Computed values

Task: estimate the PBEsol result for a neutral Ir interstitial in Mg3Y3IrPt2 [P31m] (27-atom cell, from the pure elements).
Answer: formation enthalpy 1.79 eV

Task: estimate the PBEsol result for a H_i^{0} center in orthorhombic ordered V3W0.5Mo0.5 [#38] (32-atom cell, from the pure elements).
Answer: formation enthalpy -0.28 eV

Task: estimate the LDA+SOC result for a neutral Al vacancy (site 1 of 4) in Mg3LaAl8 [P3] (36-atom cell, from the pure elements) (remark: doubtful: it includes the strain energy of another functional's geometry).
Answer: formation enthalpy 0.77 eV

Task: estimate the r2SCAN result for a neutral Fe vacancy in Cr2FeRhN [P4/mmm] (30-atom cell, from the pure elements) (remark: doubtful).
Answer: formation enthalpy 1.09 eV

Task: estimate the BEEF-vdW result for a Vac_N^{0} center (site 1 of 3) in hexagonal HfZr5N6 [#187] (48-atom cell, from the pure elements) (remark: doubtful: it includes the strain energy of another functional's geometry).
Answer: formation enthalpy 3.19 eV

Task: estimate the LDA result for a neutral Li interstitial in CdZn2S2Te [P3m1] (24-atom cell, from the pure elements) (remark: doubtful: it includes the strain energy of another functional's geometry).
Answer: formation enthalpy -0.27 eV

Q: What does r²SCAN+SOC give for a Cu_In^{0} center (next to 12 Cu and 4 In) in triclinic HfCu8In3 [#1] (36-atom cell, from the pure elements) (remark: doubtful: it includes the strain energy of another functional's geometry)?
A: The formation enthalpy is 0.20 eV.

Task: estimate the r2SCAN result for a Pt_Ta^{0} center in tetragonal TaVPt6 [#123] (32-atom cell, from the pure elements).
Answer: formation enthalpy 2.25 eV